DFT results

Q: What does PBE+D3(BJ) give for a sheet of rhombohedral In2ZnS4 [R3m, no. 160] (2-layer stack) (remark: doubtful)?
A: The vacuum work function is 6.9 eV.

Task: estimate the DFT-LDA result for a (001) film of ThGe2 (with a thickness of about 10 Å).
Answer: vacuum work function 3.8 eV

Task: estimate the DFT (PBEsol) result for a (0001)-oriented Ag surface [R-3m, no. 166] (slab thickness = 14.2 Å).
Answer: vacuum work function 4.6 eV
In the lab, Ag (fcc, Fm-3m) shows a work function of 4.26 eV.

Task: estimate the DFT (PBEsol) result for a (100)-oriented Ni2LuB2C surface [I4/mmm, no. 139] (slab thickness = 6.8 Å).
Answer: vacuum work function 4.1 eV

Task: estimate the DFT (PBEsol) result for a (11-20) film of Si3C (with a thickness of about 8 Å).
Answer: vacuum work function 4.7 eV

Task: estimate the DFT (PBE) result for a (0001)-oriented Mo3NaS3 surface [P63/m, no. 176] (slab thickness = 6.6 Å).
Answer: vacuum work function 4.1 eV

Task: estimate the DFT (PBEsol) result for a (010)-oriented HfTi2CN2 surface [Imm2, no. 44] (slab thickness = 4.3 Å).
Answer: vacuum work function 2.8 eV

Task: estimate the DFT (PBEsol) result for a (110)-oriented Cr2Nb2CN surface [P4mm, no. 99] (slab thickness = 6.4 Å).
Answer: vacuum work function 4.1 eV